Simulation summary

Within r2SCAN, Nb2PtAu2 (space group Immm) is found to have a bulk modulus of 205 GPa.